Computed values

HSE06@PBE predicts that O4Pb3Zn (P4mm) (uniaxially strained by +1% along [100], zero transverse strain) has a calculated lowest direct band-gap energy E_dir of 2.736 eV.
As measured, unstrained Pb4Pt (tetragonal, related to C16, P4/nbm) has a band gap of 0 eV (a metal, no gap). PBE predicts that Pb4Pt (P4/nbm) (biaxial ε∥ = -2.25%, (100) plane) has a calculated electronic band gap of 0.00 eV.